Computed values

initially unterminated α-Al$_2$O$_3$(0001) carrying O-to-2 F replacements at 10.2 per nm², recoil ejection of AlF from the surface, outward-normal kick to the whole AlF group incl. shared ligands, 1 Al-O, 3 Al-F and 1 F-Al bonds to the surface, Al 2.74 Å below the highest atom, 1.37 nm² cell, 0 K, one trajectory, 19.17 eV recoil, departing fragment = kicked atoms plus ligands that stayed on them, minus any that broke away
functional: r²SCAN molecular dynamics
E$_⊥$ of the departing fragment at 72.32 fs: 0.83 eV
E$_⊥$ of the departing fragment at 113.93 fs: 0.81 eV
E$_⊥$ of the departing fragment at 163.69 fs: 0.22 eV
E$_⊥$ of the departing fragment at 218.76 fs: 0.08 eV
E$_⊥$ of the departing fragment at 293.63 fs: 0.12 eV

wurtzite aluminum nitride, Sc substituting for Al adjacent to an Al vacancy, charge 0, spin 3/2, about Cs symmetry, nucleus: N with 3 Al at 1.88 to 1.91 Å, 3.5 Å from the atom with the most spin
functional: HSE06
¹⁴N HFC principal value A$_{ii}$ (lowest in magnitude): -0.84 MHz
¹⁴N HFC principal value A$_{ii}$ (second largest in magnitude): -0.92 MHz
principal ¹⁴N hyperfine coupling constant of largest magnitude: 32.2 MHz
core polarisation term of the ¹⁴N isotropic HFCC: -11.1 MHz

amorphous HfO$_2$/amorphous InGaZn$_4$O$_7$ heterostructure, Hf atom (bonded to 5 O at 2.03 to 2.22 Å and 1 N at 2.34 Å; bonded to the added N; 0.4 Å into the amorphous HfO2 from the interface) at an O vacancy with added N (charge +1; 0.2 Å into the amorphous HfO2 from the interface) in a stack
functional: PBEsol ΔSCF on HSE06 geometries
remark: atoms' shifts narrowly missed their lab check; one small model of the interface; the frozen core made Hf's shifts 21% too large in test molecules
change in the same atom's Hf 4f binding energy on introducing the defect: 0.10 eV
ΔE$_B$^initial(Hf 4f) vs. the same atom without the defect: 0.18 eV
final-state component of the Hf 4f CLS vs. the same atom in the defect-free cell: -0.08 eV

In-doped polar orthorhombic HfO$_2$ (Pca2₁) with In on 6.25% of cation sites and charge-compensating vacancies on 1.56% of O sites, +2% biaxially strained (001) film, disorder represented by a single Hf$_{30}$In$_2$O$_{63}$ SQS, concerted polarization flip, polar and spacer layers exchanging roles
functional: PBEsol
remark: not checked against measurements
ferroelectric switching barrier: 21.2 meV per formula unit
energy of the switched state referenced to the as-built state, dopants staying on the same sites: 3.6 meV per formula unit
spontaneous polarization P$_s$ (half the switched charge along c): 44.3 μC cm⁻²